Calculated properties

A N<sub>O</sub> center in Ba<sub>2</sub>Mg(BO<sub>3</sub>)<sub>2</sub> (R-3m, No. 166) (in the growth that favours it most) was studied in r²SCAN with HSE06 band edges, where its formation energy (charge +1, Fermi level at VBM) equals 1.32 eV, its formation energy (charge 0, Fermi level at VBM) equals 2.14 eV and its formation energy (charge -1, Fermi level at VBM) equals 4.91 eV.

Within r2SCAN, a (10-12) slab of YAu<sub>2</sub>Ga (P6<sub>3</sub>/mmc, No. 194) (outermost layer 2 Au, subsurface YAu) is found to have a vacuum work function of 4.3 eV.